Simulation summary

According to r²SCAN+rVV10, the initially bare amorphous InGaZnO4 surface after substitution of 2 Cl for each of 7.7 O atoms per nm² (1.16 nm² surface cell) (remark: a rebuilt layer, which a real surface needn't reach; one patch of a glass that a learned potential made) has a highest occupied level of the slab's upper half (relative to vacuum) of -8.54 eV and a lowest unoccupied level of the slab's upper half (relative to vacuum) of -5.13 eV.
According to r²SCAN+rVV10, MgO(100) (initially clean) + 5.7 HCl(ads) per nm² (1.41 nm² surface cell) (remark: a rebuilt layer, which a real surface needn't reach) has a highest occupied level of the slab's upper half (relative to vacuum) of -7.62 eV and a lowest unoccupied level of the slab's upper half (relative to vacuum) of -2.67 eV.
According to r²SCAN+rVV10, hydroxylated α-Al2O3(0001) with 15.3 bridging OH/nm², after substitution of 0.7 OH/nm² by F (1.37 nm² surface cell) has a highest occupied level of the slab's upper half (relative to vacuum) of -5.86 eV and a lowest unoccupied level of the slab's upper half (relative to vacuum) of -0.58 eV.
At the HSE06//r²SCAN+rVV10 level, the surface of amorphous HfO2, initially clean, with HBr adsorbed at an areal density of 2.5 nm⁻² (1.20 nm² surface cell) (remark: a rebuilt layer, which a real surface needn't reach; one patch of a glass that a learned potential made) shows a highest occupied level of the slab's upper half (relative to vacuum) of -7.32 eV and a lowest unoccupied level of the slab's upper half (relative to vacuum) of -2.41 eV.
At the HSE06//r²SCAN+rVV10 level, initially bare β-Si3N4(10-10), after replacing 2 N by 3 O at 1.5 places per nm² (1.32 nm² cell) (remark: a rebuilt layer, which a real surface needn't reach) shows a highest occupied level of the slab's upper half (relative to vacuum) of -6.77 eV and a lowest unoccupied level of the slab's upper half (relative to vacuum) of -2.95 eV.
According to r²SCAN+rVV10, AlN(10-10) from a bare start, with 2.2 N per nm² substituted, each by 3 Br (0.93 nm² surface cell) has a highest occupied level of the slab's upper half (relative to vacuum) of -6.70 eV and a lowest unoccupied level of the slab's upper half (relative to vacuum) of -2.98 eV.
According to HSE06//r²SCAN+rVV10, bare Si0.5Ge0.5(100), with buckled dimers (p(2×2)) (1.23 nm² surface cell) (remark: one random arrangement of the alloy) has a highest occupied level of the slab's upper half (relative to vacuum) of -5.42 eV and a lowest unoccupied level of the slab's upper half (relative to vacuum) of -4.61 eV.
According to r²SCAN+rVV10, hydroxylated anatase TiO2(001), with 4.7 terminal OH per nm², after adsorbing 6.2 HF per nm² (1.28 nm² cell) (remark: a rebuilt layer, which a real surface needn't reach) has a highest occupied level of the slab's upper half (relative to vacuum) of -7.37 eV and a lowest unoccupied level of the slab's upper half (relative to vacuum) of -4.70 eV.
At the r²SCAN+rVV10 level, a rearranged form of bare β-Ga2O3(010), after replacing 7.3 O per nm² by S (1.37 nm² surface cell) (remark: a rebuilt layer, which a real surface needn't reach) shows a highest occupied level of the slab's upper half (relative to vacuum) of -6.40 eV and a lowest unoccupied level of the slab's upper half (relative to vacuum) of -3.71 eV.
According to HSE06//r²SCAN+rVV10, a slab of GaN(0001) passivated with NH2 on ¾ of its uppermost Ga atoms and NH3 on the remaining ¼ (1.05 nm² surface cell) (remark: the polar slab has an unscreened field) has a highest occupied level of the slab's upper half (relative to vacuum) of -5.84 eV and a lowest unoccupied level of the slab's upper half (relative to vacuum) of -1.61 eV.
At the HSE06//r²SCAN+rVV10 level, the F-terminated α-cristobalite SiO2(101) surface (4.9 F/nm²) after replacement of 0.6 O atoms per nm² with 2 F each (1.63 nm² surface cell) shows a highest occupied level of the slab's upper half (relative to vacuum) of -10.37 eV and a lowest unoccupied level of the slab's upper half (relative to vacuum) of -2.08 eV.
At the HSE06//r²SCAN+rVV10 level, an originally pristine wurtzite-type ZnO(10-10) surface carrying 11.9 H adatoms per nm² (1.34 nm² surface cell) shows a highest occupied level of the slab's upper half (relative to vacuum) of -7.46 eV and a lowest unoccupied level of the slab's upper half (relative to vacuum) of -3.73 eV.
According to r²SCAN+rVV10, InP(110) (initially clean) + 0.7 HBr(ads) per nm² (1.47 nm² surface cell) (remark: this method missed its lab check on level shifts) has a highest occupied level of the slab's upper half (relative to vacuum) of -5.71 eV and a lowest unoccupied level of the slab's upper half (relative to vacuum) of -4.24 eV.
At the r²SCAN+rVV10 level, Si(100)-(2×1) slab, one OH plus one H per dimer, every OH on the same row side, after Cl substitution of 1.7 OH per square nanometre (1.18 nm² surface cell) (remark: this method missed its lab check on level shifts) shows a highest occupied level of the slab's upper half (relative to vacuum) of -5.53 eV and a lowest unoccupied level of the slab's upper half (relative to vacuum) of -4.17 eV.
At the HSE06//r²SCAN+rVV10 level, hydroxylated rutile SnO2(110), with 4.7 terminal OH and 4.7 bridging OH per nm², after adsorbing 4.7 HF per nm² (1.29 nm² cell) (remark: sensitive to the slab's thickness) shows a highest occupied level of the slab's upper half (relative to vacuum) of -8.29 eV and a lowest unoccupied level of the slab's upper half (relative to vacuum) of -4.89 eV.